First-principles data

crystal, symmetry, system, theory, result
Sc2In2AlN5, No. 166, ordered R-3m structure with 25% unlike-atom pairs, DFT-r2SCAN, computed bandgap energy 2.16 eV
GaAl4Sb2As3, No. 119, -, DSH, computed bandgap energy 1.48 eV
Hf3Pd2Al3, No. 189, in the unit cell of Hf3Pd2In3, r²SCAN+SOC, average DOS within approximately ±0.2 eV of the Fermi level 0.579 states/eV per atom
kesterite Cu2ZnSnSe4, No. 82, "[100], [001] shear strain component = +4.5%", DFT-r2SCAN, strain energy 5.487 meV/atom; shear stress 1.680 GPa
Na2TaVS4, No. 174, -, r²SCANh, absorption edge at α = 10 μm⁻¹ 1.716 eV; reflectance at 589 nm 42.69 %; real part of the complex refractive index at 589 nm 4.083; optical extinction coefficient at a wavelength of 589 nm 1.631; real part of the complex refractive index at 193 nm 2.211; optical extinction coefficient at a wavelength of 193 nm 1.628
Nb15In, No. 221, "[001], [110] shear strain component = +1.5%", DFT-r2SCAN, computed bandgap energy 0.00 eV
C13H9BrN2O2Te, No. 14, -, r²SCAN+D3(BJ), avg. NN distance at the Te site (2 neighbors) 1.997 Å
Sr2ScRuO6, No. 12, -, DFT-r2SCAN, volume per atom 12.7 Å3/atom